DFT results

1. the gas-phase dissociative ionization e⁻ + C2F3Br → CF2CBr⁺ + F + 2 e⁻, parent molecule: bromotrifluoroethylene: ωB97M-V//ωB97X-D3(BJ) (remark: a ground state's spin is unsure) thermochemical threshold energy at 0 K 14.21 eV
2. SiH2(NEt2)2 adsorbed on bare Cu(111), coverage 0.67 per nm², intact: rev-vdW-DF2 shortest bond from adsorbate Si to surface Cu 2.38 Å